crystal & system & functional & remark & result \\
\hline
aqueous cleavage of the Si-O bond of Si(OH)-O at a corner of the cage Si4O6, whose other corners bear H (a cluster model of SiO2) by F⁻ & associative pathway, 3 additional explicit waters, etchant concentration 1 mol/L & r2SCAN-D4/SMD//B3LYP-D4 & this method missed its lab check & G_rel of the reactant complex (RC) at 25 °C, with the infinitely separated reactants set to zero 4.3 kJ mol⁻¹; G(TS1) − G(separated reactants) for Si–F formation at 25 °C 27.8 kJ mol⁻¹; ΔG of the adduct intermediate with respect to the separate reactants at 25 °C -4.5 kJ mol⁻¹; Gibbs free energy of TS2 (Si–O bond cleavage) relative to the separated reactants at 25 °C -1.9 kJ mol⁻¹; free energy of the product complex with respect to the isolated reactants at 25 °C -66.2 kJ mol⁻¹ \\
an isolated pair of neutral O and S atoms & lowest electronic state found & scalar-relativistic r2SCAN & - & E(HOMO) at a distance of 0.8 Å -4.37 eV; E(HOMO) at a distance of 0.9 Å -4.39 eV; E(HOMO) at a distance of 1 Å -4.62 eV; E(HOMO) at a distance of 1.1 Å -4.96 eV; E(HOMO) at a distance of 1.2 Å -5.37 eV; E(HOMO) at a distance of 1.3 Å -5.80 eV \\